BLYP gives La replacing Sr ($\mathrm{La_{Sr}}$) in SrPd$_{5}$ (No. 191) (25% La substitution) a density of states within about 0.4 eV of the Fermi level of 0.812 states/eV per atom.

DFT-PBE predicts that a neutral Al-on-Cu antisite in Hf2CuAl3 (R-3m) (24-atom cell) has a density of states within about 0.4 eV of the Fermi level of 0.574 states/eV per atom.

DFT-PBEsol gives Bi replacing Ge ($\mathrm{Bi_{Ge}}$) in PbSiGe$_{2}$ (No. 115) (1 of 16 replaced) a density of states within about 0.4 eV of the Fermi level of 0.180 states/eV per atom.

DFT-r2SCAN gives Na replacing Zr ($\mathrm{Na_{Zr}}$) (site 2 of 2) in Zr$_{3}$Ta$_{2}$C$_{5}$ (No. 12) (1 of 9 replaced) a density of states within about 0.4 eV of the Fermi level of 0.188 states/eV per atom.

rVV10 predicts that Cl replacing Se ($\mathrm{Cl_{Se}}$) in PdTeSe (No. 156) (1 of 9 replaced) has a density of states within about 0.4 eV of the Fermi level of 0.427 states/eV per atom.

DFT-PBE gives Ag replacing Ti ($\mathrm{Ag_{Ti}}$) in ordered Hf$_{0.5}$Ti$_{0.5}$C (No. 166) (1 of 7 replaced) a density of states within about 0.4 eV of the Fermi level of 0.219 states/eV per atom.

DFT-r2SCAN predicts that a neutral C-on-Pb antisite ($\mathrm{C_{Pb}}$) (next to 2 C) in Pb$_{4}$C$_{3}$Ge (No. 115) (calculated in a cell of 32 atoms) has a density of states within about 0.4 eV of the Fermi level of 0.191 states/eV per atom.

DFT-PBEsol predicts that TaV$_{4}$WC$_{6}$ (No. 174) has a density of states within about 0.4 eV of the Fermi level of 0.847 states/eV per atom and an energy of mixing from V2WC3 and TaV2C3 in the P-62c structure of 2.418 meV/atom.

DFT-PBE predicts that Fe substituting for Al in Ta3AlC2 (P63/mmc) (16.7% Fe) has a density of states within about 0.4 eV of the Fermi level of 0.313 states/eV per atom, a spin polarisation near the Fermi level of -9.48 %, a net spin moment of the cell of 3.591 μB and a largest spin moment on one atom of 2.778 μB.

DFT (LDA) predicts that HfZrNbS6 (Cm) (remark: doubtful) has a density of states within about 0.4 eV of the Fermi level of 0.319 states/eV per atom.

DFT-r2SCAN gives MgAu$_{2}$Al (No. 194) a density of states within about 0.4 eV of the Fermi level of 0.206 states/eV per atom.

DFT-PBEsol gives Nb replacing Ti ($\mathrm{Nb_{Ti}}$) in TiAu$_{2}$ (No. 139) (1 of 9 replaced) a density of states within about 0.4 eV of the Fermi level of 0.710 states/eV per atom, a spin polarisation near the Fermi level of 13.59 %, a net spin moment of the cell of 1.873 μB and a largest spin moment on one atom of 0.305 μB.